First-principles data

Crystal & Case & Functional & Remark & Ga 2p3/2 binding energy shift relative to the substrate peak [eV] & Ga 2p3/2 BE shift from the substrate line (initial-state part only) [eV] & Final-state contribution to the Ga 2p3/2 core-level shift relative to the substrate peak [eV] \\
\hline
bare β-Ga2O3(010) & surface Ga atom (bonded to 5 O; 1.7 Å below the adsorbate-free surface's top heavy atom) beside intact adsorbed HfCl4, coverage 0.73 per nm² & r2SCAN ΔSCF on r2SCAN+rVV10 geometries & its lab check passed, but had no case like this; the surface is metastable, as it has a lower form; at best metastable, as a reacted form is lower; a bond of the surface opens & 0.40 & 0.45 & -0.05 \\